- NbTaK2O6 (#6), neutral oxygen vacancy defect (Vac_O) (site 5 of 5), 30 atoms/cell: PBEsol average displacement of first-nearest-neighbor atoms away from the defect site 0.154 Å, maximum host-atom displacement Δr_max 0.192 Å
- In2Ga3AlSb6 (P1), neutral In-on-Sb antisite (site 1 of 6), 24-atom cell, from the pure elements: SCAN (remark: doubtful: it includes the strain energy of another functional's geometry) formation energy E_f 1.0 eV